First-principles data

| Formula | Space group | Case | Method | Computed VBM–CBM gap [eV] | expt. |
|---|---|---|---|---|---|
| Cs2LiCoI6 (cesium lithium cobalt iodide) | P-3m1 | - | r²SCAN | 1.02 | - |
| BaNb5O8 (barium niobium oxide) | P4/m | (001)-plane biaxial strain: +1.5%, cell clamped out of plane | HSE06 | 0.00 | - |
| C7H7ClO4 | P-1 | - | PBEsol+D3(BJ) | 2.62 | - |
| 3R-calcium digermanide | - | - | HSE06 | 0.00 | - |
| Sn2NiF6 (tin nickel fluoride) | P-3 | ferromagnetic (10-10) planes stacked antiferromagnetically | B3LYP | 4.78 | - |
| ScGeTe4 | Cmc2_1 | at 1.5 GPa | HSE06 | 0.00 | - |
| hexagonal yttrium disilicide | - | [1-100], [11-20] shear strain component = +2.25% | HSE06 | 0.00 | unstrained YSi2 (phase not stated): band gap 0 eV (metallic, no gap) |
| Pb3MgS4 (lead magnesium sulfide) | P4/mmm | (001) plane strained biaxially by +2% | SCAN0 | 1.77 | - |
| intermetallic Pt2Ag | Cmcm | - | rSCAN | 0.00 | - |
| C10H18Br2N4S2Sn | P-1 | at 3 GPa | r2SCAN+D3(BJ)-ATM | 3.75 | - |
| molybdenum disulphide (MoS2) | P4_2/mnm | - | HSE06 | 0.00 | - |
| Al3B2Sb5 | I-4m2 | - | sX-LDA | 0.44 | - |
| intermetallic Ti4CoAl3 | Cm | - | LDA | 0.00 | - |
| ScPdLiAl | I-4m2 | - | r²SCAN | 0.00 | - |
| TiTaNiGe5 (titanium tantalum nickel germanide) | P4/mmm | - | HSE06 | 0.00 | - |
| MgZnPt6 | Fm-3m | -0.8% biaxial strain in the (111) plane | rVV10 | 0.00 | - |